Computed values

When CdAt3 (C2, #5) is calculated with r2SCAN+rVV10, the computed widest gap near the Fermi level is 1.731 eV and the computed gap between filled and empty levels is 1.731 eV. When Ta substituting for Ti in Pb2ZrTiO6 (R3m) (1 in 4) is calculated with HSE06, the computed widest gap near the Fermi level is 3.787 eV and the computed gap between filled and empty levels is 0.000 eV. When the (11-20) surface of Ba2AgAuAs2 (P-6m2) (6.8 Å film) is calculated with r²SCAN, the mean distance to the nearest neighbour is 2.791 Å, the distance between the film's outermost nuclei is 4.804 Å and the shortest distance between two atoms is 2.520 Å. We ran r²SCAN on a (11-20)-oriented FrICl2 surface (R-3m, #166) (9.5 Å thick) and found that its computed smallest direct gap is 2.537 eV. We ran HSE06 on a (100)-oriented Sn3AuBa surface (I4mm, #107) (5.0 Å thick) and found that its computed band gap is 0.00 eV. We ran HISS on Au_Rh in InZnRhSr (R3m, #160) (1 of 8 replaced) and found that its density of states within about 0.4 eV of the Fermi level is 0.442 states/eV per atom. We ran PBEsol on neutral v_Sn (site 2 of 2) in Sn3GaIn12 (P4/mmm, #123) (32 atoms per supercell) and found that its density of states within about 0.4 eV of the Fermi level is 0.489 states/eV per atom. When Sr2AuIn6 (P-3m1) is calculated with r2SCAN+rVV10, the density of states within about 0.4 eV of the Fermi level is 0.479 states/eV per atom. When the (001) surface of Hf2Zr2N3 (C2/m) (10.8 Å film) is calculated with r²SCAN, the density of states within about 0.2 eV of the Fermi level is 0.429 states/eV per atom. We ran Stillinger-Weber (force field) on ordered CdSe0.25S0.75 (P-43m, #215) and found that its volume is 25.5 Å³ per atom. We ran MACE-MPA-0 (machine-learned potential) on Bi_Si in Ba3SiO5 (P-43m, #215) (1 of 4 replaced) and found that its substitution energy is 6.90 eV. When GaRu4Nb3 (R-3m, #166) is calculated with PBEsol, the elastic constant C33 is 372.0 GPa, the elastic constant C44 is 34.44 GPa and the Poisson's ratio (Hill average) is 0.417. We ran r²SCAN on BiScMg2O6 (R3, #146) and found that its lattice constant a is 5.294 Å and its lattice constant c is 14.24 Å. We ran PET-OMat-S (machine-learned potential) on Rb2MnI6 (Fm-3m) (remark: without LO-TO splitting) and found that its highest zone-center phonon is 201 cm⁻¹. When ZrMgSb2 (P-3m1, #164) is calculated with PBEsol, the density of states within about 0.2 eV of the Fermi level is 0.338 states/eV per atom, the mean Fermi velocity is 5.673 10⁵ m/s, the shear modulus (Hill average) is 34.54 GPa, the Young's modulus (Hill average) is 88.46 GPa, the elastic constant C11 is 95.27 GPa and the elastic constant C12 is 48.93 GPa. We ran PET-OMAD-S (machine-learned potential) on Be_Zn in ilmenite-type SnZnO3 (R-3, #148) (1 of 8 replaced) and found that its substitution energy is -1.31 eV. We ran HSE06 on the (100) surface of ScCoC2 (P4/nmm) (5.0 Å film) and found that its computed band gap is 0.00 eV. When Zn2Mg2BaGe2 (R-3m, #166) is calculated with PET-OMat-S (machine-learned potential), the formation energy is -0.30 eV per atom. We ran MACE-MPA-0 (machine-learned potential) on W6SrS8 (R-3, #148) and found that its volume is 18.8 Å³ per atom. We ran B1WC on SnCdO3 (R3c, #161) and found that its volume is 12.2 Å³ per atom. When a (110)-oriented Ir5Mo surface (C2/m, #12) (10.4 Å thick) is calculated with r²SCAN, the work function is 5.31 eV. We ran r2SCAN+SOC on Se_S (next to 2 Nb and 1 W) in a sheet of SnWNbS6 (1 of 30 replaced) and found that its density of states within about 0.4 eV of the Fermi level is 0.286 states/eV per atom. We ran HSE06 on neutral v_In in In4Au3La (P4/mmm, #123) (32 atoms per supercell) and found that its density of states within about 0.4 eV of the Fermi level is 0.389 states/eV per atom. When neutral Sc_i in Sc5CO5 (C2/m, #12) (vs. pure elements, 33 atoms/cell) is calculated with LDA (remark: doubtful: it includes the strain energy of another functional's geometry), the formation energy is -2.02 eV.